| compound | symmetry | system | theory | result | experiment |
|---|---|---|---|---|---|
| Co1 In11 Mo12 O48 | Cm, #8 | - | r2SCAN+U | density 6.23 g/cm³; energy above competing phases 17 meV/atom | - |
| Ag2 Al1 In1 Se4 | I-4, #82 | - | r²SCAN | density 5.31 g/cm³; energy above competing phases 1 meV/atom; cohesive energy 3.37 eV/atom | - |
| Co1 Na4 O3 | Cc, #9 | - | r2SCAN+U | density 2.85 g/cm³; energy above competing phases 0 meV/atom | - |
| Au1 C48 Mg31 | Cm, #8 | - | r²SCAN | density 2.90 g/cm³; energy above competing phases 177 meV/atom; cohesive energy 5.12 eV/atom | - |
| ZnSc2O4 spinel | - | - | r²SCAN | density 4.38 g/cm³; energy above competing phases 41 meV/atom; cohesive energy 6.17 eV/atom | - |
| Nb1 Rh1 | P2/m, #10 | - | r²SCAN | density 10.37 g/cm³; energy above competing phases 18 meV/atom; cohesive energy 6.37 eV/atom; states at Fermi level 0.97 per eV per atom | - |
| Bi2 In1 Li3 | P-3m1, #164 | - | r2SCAN+rVV10 | density 7.07 g/cm³; energy above competing phases 43 meV/atom; cohesive energy 2.48 eV/atom; states at Fermi level 0.32 per eV per atom | - |
| Nd2Co3Al9 | Cmcm | - | r²SCAN | density 5.21 g/cm³; energy above competing phases 24 meV/atom; states at Fermi level 0.45 per eV per atom | - |
| In2 Pd2 Tl1 | P-3m1, #164 | - | r²SCAN | density 10.37 g/cm³; energy above competing phases 70 meV/atom; cohesive energy 3.40 eV/atom; states at Fermi level 0.37 per eV per atom | - |
| TiW8 | I4/mmm | - | r²SCAN | density 17.70 g/cm³; energy above competing phases 0 meV/atom; cohesive energy 7.68 eV/atom; states at Fermi level 0.30 per eV per atom | - |
| caesium zirconate (Cs2ZrO3) | Cmcm, #63 | - | r²SCAN | density 5.15 g/cm³; energy above competing phases -70 meV/atom; cohesive energy 5.25 eV/atom | density 5.2 g/cm³ (orthorhombic, theoretical (X-ray) density) |
| Hf1 Pb3 Pd12 | P4/mmm, #123 | - | r²SCAN | density 12.99 g/cm³; energy above competing phases 0 meV/atom; cohesive energy 4.47 eV/atom; states at Fermi level 0.18 per eV per atom | - |
| Ag2 Ge1 Mn1 Te4 | I-42m, #121 | - | r²SCAN | density 5.65 g/cm³; energy above competing phases 13 meV/atom; cohesive energy 2.95 eV/atom | - |
| Ga2 Tb1 Zn2 | I4/mmm, #139 | - | r²SCAN | density 7.96 g/cm³; energy above competing phases -39 meV/atom; states at Fermi level 0.21 per eV per atom | - |
| La32 N31 O1 | Pm-3m, #221 | no spin | r²SCAN | density 6.83 g/cm³; cohesive energy 5.91 eV/atom; states at Fermi level 0.08 per eV per atom | - |
| Ag2 Be1 Ge1 Se4 | I-42m, #121 | - | r2SCAN+rVV10 | density 5.61 g/cm³; energy above competing phases 69 meV/atom; cohesive energy 3.48 eV/atom | - |